DFT results

formula & system & method & remark & result \\
\hline
Si(100)-(2×1), with one Br on each dimer atom & one impact of a neutral 5 eV Cl atom, incident along the normal, on a line that passes 0.93 Å from Br 2.1 Å above the top and 0.70 Å from Si at the top, slab at 0 K, depths below the host's highest atom, negative above it & r2SCAN molecular dynamics & one trajectory, not a mean & instantaneous penetration depth of the projectile at 1.3 fs -5.88 Å; instantaneous penetration depth of the projectile at 13 fs -5.25 Å; instantaneous penetration depth of the projectile at 24.7 fs -4.62 Å; instantaneous penetration depth of the projectile at 36.6 fs -3.99 Å; instantaneous penetration depth of the projectile at 47.3 fs -3.58 Å; instantaneous penetration depth of the projectile at 56.3 fs -3.44 Å \\
initially bare TiN(100), after adding 8.4 Cl per nm² & one impact of a neutral 50 eV Ar atom, incident along the normal, aimed at a point 0.1 Å from the highest atom, which is Cl, on a line that passes 0.10 Å from Cl 2.2 Å above the top and 0.10 Å from Ti at the top, slab at 0 K, depths below the host's highest atom, negative above it & r2SCAN molecular dynamics & one trajectory, not a mean & instantaneous penetration depth of the projectile at 45.4 fs -3.14 Å; instantaneous penetration depth of the projectile at 70 fs -3.51 Å; instantaneous penetration depth of the projectile at 94.6 fs -3.96 Å; instantaneous penetration depth of the projectile at 119.5 fs -4.49 Å; instantaneous penetration depth of the projectile at 164 fs -5.50 Å; instantaneous penetration depth of the projectile at 186.5 fs -6.02 Å \\
pristine Mo(110) & one impact of a neutral 50 eV Ar atom, incident along the normal, aimed at a point 0.1 Å from the highest Mo atom, on a line that passes 0.10 Å from Mo at the top and 1.47 Å from Mo 2.1 Å below the top, slab at 0 K, depths below the host's highest atom, negative above it & r2SCAN molecular dynamics & one trajectory, not a mean & instantaneous penetration depth of the projectile at 28.3 fs -1.44 Å; instantaneous penetration depth of the projectile at 38.2 fs -2.12 Å; instantaneous penetration depth of the projectile at 46.9 fs -2.75 Å; instantaneous penetration depth of the projectile at 55.6 fs -3.38 Å; instantaneous penetration depth of the projectile at 64.3 fs -4.01 Å \\